Simulation summary

| Compound | System | Method | Shortest nonbonded distance from adsorbate Si to surface F [Å] | Largest change in Si-Si bond length on adsorption [Å] | Largest change in Si-Cl bond length on adsorption [Å] |
|---|---|---|---|---|---|
| Si2Cl6 on the Si(100)-(2×1):F surface, one F on every dimer atom | coverage 0.85 per nm², intact | r²SCAN+rVV10 | 3.03 | 0.032 | 0.012 |